Simulation summary

amorphous-phase Ga2O3, O atom (bonded to 3 Ga at 1.82 to 1.92 Å) (the lower in coupling of 2 such), defect-free, quenched sample 2
functional: HSE06 on r²SCAN geometries
remark: such values missed their lab check; a learned potential made the glass
oxygen-17 quadrupolar coupling C_Q: 5.13 MHz

a-InGaZnO4 (cooling rate 3 K/ps), O atom (bonded to 2 Ga and 1 Zn; 2.28 Å from the defect) at an O vacancy holding one H (charge -1; as H on metal; the missing O was bonded to 2 Ga and 1 Zn; nearest metals Zn at 1.4 Å, Ga at 1.4 Å, Ga at 2.0 Å, Zn at 3.4 Å and Zn at 3.7 Å)
functional: r2SCAN meta-GGA
remark: such values missed their lab check; a learned potential made the glass; it may ionize in a larger cell; metals trap two of the electrons, and in HSE06 such forms are almost never as stable as charge +1
oxygen-17 quadrupolar coupling C_Q: -6.37 MHz
asymmetry η_Q of the quadrupole coupling tensor: 0.78

amorphous oxide with a metal composition of In:Ga:Zn = 4:2:3, O atom (bonded to 1 In and 2 Ga at 1.80 to 2.17 Å), defect-free, quenched sample 2
functional: r2SCAN meta-GGA
remark: such values missed their lab check; a learned potential made the glass
oxygen-17 quadrupolar coupling C_Q: 5.01 MHz
asymmetry η_Q of the quadrupole coupling tensor: 0.45

indium zinc oxide (amorphous, 1 In per 1 Zn), O atom (neighbours Zn at 1.92 Å (which has 4 O), In at 2.18 Å (6 O), In at 2.23 Å (5 O), In at 2.38 Å (3 O); 3.76 Å from the defect) at an O vacancy (charge 0; the missing O was bonded to 2 In and 1 Zn; nearest metals In at 1.7 Å, Zn at 2.0 Å, In at 2.2 Å, In at 3.1 Å and Zn at 3.8 Å)
functional: r2SCAN meta-GGA
remark: such values missed their lab check; a learned potential made the glass
oxygen-17 quadrupolar coupling C_Q: -1.46 MHz
asymmetry η_Q of the quadrupole coupling tensor: 0.10

amorphous In-Ga-Zn oxide (In:Ga:Zn = 1:3:2), O atom (bonded to 2 Ga and 1 Zn; to 3 Ga and 1 Zn without the defect; 3.11 Å from the defect) at an O vacancy holding one H (charge +1; as H on metal; the missing O was bonded to 2 In, 1 Ga and 1 Zn; nearest metals In at 2.1 Å, In at 2.2 Å, Ga at 2.2 Å, Zn at 2.6 Å and Zn at 3.6 Å)
functional: LAK on r²SCAN geometries
remark: such values missed their lab check; a learned potential made the glass
oxygen-17 quadrupolar coupling C_Q: -3.95 MHz

indium zinc oxide (amorphous, 5 In per 1 Zn), O atom (bonded to 2 In and 2 Zn; to 3 In and 1 Zn without the defect; 2.93 Å from the defect) at an O vacancy holding two H (charge 0; as two H on metals; the missing O was bonded to 4 In and 1 Zn; nearest metals Zn at 1.7 Å, In at 2.4 Å, In at 2.6 Å, In at 2.7 Å and In at 2.7 Å)
functional: LAK on r²SCAN geometries
remark: such values missed their lab check; a learned potential made the glass
oxygen-17 quadrupolar coupling C_Q: -1.83 MHz

amorphous oxide with a metal composition of In:Ga:Zn = 10:1:1, O atom (bonded to 3 In and 1 Ga; 3.49 Å from the defect) at an O vacancy holding one H (charge -1; as H on metal; the missing O was bonded to 4 In; nearest metals In at 2.2 Å, In at 2.4 Å, In at 2.5 Å, In at 2.6 Å and In at 2.6 Å)
functional: LAK on r²SCAN geometries
remark: such values missed their lab check; a learned potential made the glass; it may ionize in a larger cell; metals trap two of the electrons, and in HSE06 such forms are almost never as stable as charge +1; the sign means little, as η is near 1
oxygen-17 quadrupolar coupling C_Q: 2.12 MHz

amorphous oxide with a metal composition of In:Ga:Zn = 3:1:1, O atom (bonded to 2 In, 1 Ga and 1 Zn; 3.53 Å from the defect) at an O vacancy (charge 0; the missing O was bonded to 3 In; nearest metals In at 1.7 Å, In at 2.0 Å, In at 2.6 Å, Zn at 3.3 Å and In at 3.6 Å)
functional: HSE06 on r²SCAN geometries
remark: such values missed their lab check; a learned potential made the glass
oxygen-17 quadrupolar coupling C_Q: 2.82 MHz

amorphous In-Ga-Zn oxide (In:Ga:Zn = 3:1:2), O atom (bonded to 3 In and 1 Zn at 1.94 to 2.26 Å), defect-free, quenched sample 7
functional: LAK on r²SCAN geometries
remark: such values missed their lab check; a learned potential made the glass
oxygen-17 quadrupolar coupling C_Q: -2.14 MHz

amorphous In-Ga-Zn oxide (In:Ga:Zn = 5:1:6), O atom (bonded to 2 In and 1 Zn; 2.93 Å from the defect) at an O vacancy (charge +2; the missing O was bonded to 2 In and 2 Zn; nearest metals Zn at 2.0 Å, Zn at 2.4 Å, In at 2.4 Å, In at 2.7 Å and Zn at 3.0 Å)
functional: LAK on r²SCAN geometries
remark: such values missed their lab check; a learned potential made the glass; the sign means little, as η is near 1
oxygen-17 quadrupolar coupling C_Q: 3.19 MHz

amorphous oxide with a metal composition of In:Ga:Zn = 1:3:6, O atom (bonded to 3 Zn at 1.86 to 1.92 Å) (the higher in coupling of 2 such), defect-free, quenched sample 1
functional: LAK on r²SCAN geometries
remark: such values missed their lab check; a learned potential made the glass
oxygen-17 quadrupolar coupling C_Q: 4.14 MHz

amorphous oxide with a metal composition of In:Ga:Zn = 2:1:1, O atom (bonded to 3 In and 1 Ga; 3.62 Å from the defect) at an O vacancy holding one H (charge -1; as H on metal; the missing O was bonded to 2 In and 1 Ga; nearest metals Ga at 1.5 Å, In at 1.7 Å, In at 2.3 Å, Ga at 3.8 Å and In at 3.9 Å)
functional: HSE06 on r²SCAN geometries
remark: such values missed their lab check; a learned potential made the glass; metals trap two of the electrons, and in HSE06 such forms are almost never as stable as charge +1
oxygen-17 quadrupolar coupling C_Q: 3.09 MHz

amorphous oxide with a metal composition of In:Ga:Zn = 1:1:2, O atom (bonded to 2 Ga and 1 Zn; 4.00 Å from the defect) at an O vacancy (charge +2; the missing O was bonded to 2 In and 2 Zn; nearest metals Zn at 1.7 Å, In at 2.6 Å, Ga at 3.0 Å, Zn at 3.1 Å and Zn at 3.2 Å)
functional: r2SCAN meta-GGA
remark: such values missed their lab check; a learned potential made the glass; includes a lasting rearrangement of the glass
oxygen-17 quadrupolar coupling C_Q: 5.55 MHz
asymmetry η_Q of the quadrupole coupling tensor: 0.25

amorphous-phase In2O3, O atom (bonded to 3 In; 2.46 Å from the defect) at interstitial H (charge +1; as a hydroxyl; nearest metals In at 2.6 Å, In at 2.6 Å, In at 2.7 Å, In at 3.1 Å and In at 3.3 Å)
functional: r2SCAN meta-GGA
remark: such values missed their lab check; a learned potential made the glass
oxygen-17 quadrupolar coupling C_Q: 4.70 MHz
asymmetry η_Q of the quadrupole coupling tensor: 0.65

amorphous In-Zn oxide (In:Zn = 1:3), O atom (bonded to 1 In and 3 Zn; 2.86 Å from the defect) at interstitial H (charge -1; as H on metal; nearest metals Zn at 1.6 Å, Zn at 1.7 Å, In at 2.7 Å, Zn at 2.7 Å and In at 2.8 Å)
functional: HSE06 on r²SCAN geometries
remark: such values missed their lab check; a learned potential made the glass; usually not the lowest form at this charge
oxygen-17 quadrupolar coupling C_Q: 1.56 MHz

amorphous In-Ga-Zn oxide (In:Ga:Zn = 3:2:1), O atom (bonded to 1 In, 1 Ga and 1 Zn; to 2 In, 1 Ga and 1 Zn without the defect; 3.35 Å from the defect) at interstitial H (charge -1; as H on metal; nearest metals In at 1.7 Å, Zn at 2.8 Å, In at 3.1 Å, Ga at 3.2 Å and Ga at 3.2 Å)
functional: r2SCAN meta-GGA
remark: such values missed their lab check; a learned potential made the glass; usually not the lowest form at this charge; the sign means little, as η is near 1
oxygen-17 quadrupolar coupling C_Q: -3.14 MHz
asymmetry η_Q of the quadrupole coupling tensor: 0.97